DFT results

Compound  Case  Functional  Remark  ¹⁷O quadrupolar coupling constant C_Q [MHz]
amorphous Ga-Zn oxide (Ga:Zn = 1:1)  O atom (bonded to 2 Ga and 1 Zn at 1.79 to 2.11 Å), defect-free, quenched sample 5  HSE06 on r2SCAN geometries  such values missed their lab check; a learned potential made the glass  5.87
non-crystalline In–Ga–Zn oxide with [In]:[Ga]:[Zn] = 10:1:1  O atom (bonded to 3 In and 1 Zn; 3.13 Å from the defect) at an O vacancy (charge +2; the missing O was bonded to 4 In; nearest metals In at 2.0 Å, In at 2.2 Å, In at 2.3 Å, In at 2.3 Å and Ga at 3.4 Å)  LAK on r2SCAN geometries  such values missed their lab check; a learned potential made the glass  -1.45
amorphous In-Zn mixed oxide with a molar In-to-Zn ratio of 1:3  O atom (bonded to 1 In and 3 Zn; 3.01 Å from the defect) at an O vacancy holding one H (charge +1; as H on metal; the missing O was bonded to 4 Zn; nearest metals Zn at 1.9 Å, Zn at 2.0 Å, Zn at 2.1 Å, Zn at 2.7 Å and Zn at 3.4 Å)  LAK on r2SCAN geometries  such values missed their lab check; a learned potential made the glass  -1.76
non-crystalline In–Ga–Zn oxide with [In]:[Ga]:[Zn] = 3:1:2  O atom (bonded to 1 In, 1 Ga and 1 Zn; 2.84 Å from the defect) at an O vacancy holding one H (charge -1; as H on metal; the missing O was bonded to 1 In and 2 Zn; nearest metals Zn at 1.8 Å, Zn at 2.0 Å, In at 2.1 Å, In at 3.3 Å and Ga at 3.4 Å)  LAK on r2SCAN geometries  such values missed their lab check; a learned potential made the glass; it may ionize in a larger cell; metals trap two of the electrons, and in HSE06 such forms are almost never as stable as charge +1  4.02